[HSE06] PON (space group Pnma, no. 62): magnetic moment = 0.00 μB per atom
[HSE06] PbMgO₃ (space group R3̄, no. 148): magnetic moment = 0.00 μB per atom
[PBE] LaSb₃ (space group Pm3̄m, no. 221): magnetic moment = 0.00 μB per atom
[r2SCAN] Na₃₂PdO₁₅ (space group Im3̄m, no. 229): magnetic moment = 0.00 μB per atom
[r2SCAN+rVV10] CsTlPo₄ (space group P4/mmm, no. 123): magnetic moment = 0.00 μB per atom
[r2SCAN+rVV10] K3AuCd2Sn2 (space group C2/m): magnetic moment = 0.00 μB per atom
[r2SCAN+rVV10] Tl₂PbSiS₄ (space group Cm, no. 8): magnetic moment = 0.00 μB per atom
[r2SCAN] RaBeO₂ (space group Fd3̄m, no. 227): magnetic moment = 0.00 μB per atom
[r2SCAN] Th₂GeWN₆ (space group R3, no. 146): magnetic moment = 0.00 μB per atom
[r2SCAN] anti-Ruddlesden-Popper Sr₄P₂O (space group I4/mmm, no. 139): magnetic moment = 0.00 μB per atom
[r2SCAN] Ti6RuRh (space group Pm-3) (remark: the magnetic order is undecided): magnetic moment = 0.08 μB per atom
[r2SCAN+rVV10] ScAl₃C₃ (space group R3m, no. 160): magnetic moment = 0.00 μB per atom
[r2SCAN] Lu₅Re₂C₇ (space group Cmmm, no. 65): magnetic moment = 0.00 μB per atom
[r2SCAN+rVV10] PbCl₄ (space group P4̄3m, no. 215): magnetic moment = 0.00 μB per atom
[r2SCAN] KHgAu5S4 (space group P2/m): magnetic moment = 0.00 μB per atom
[r2SCAN+rVV10] Na₂P₂O₃S₃ (space group P1, no. 1): magnetic moment = 0.00 μB per atom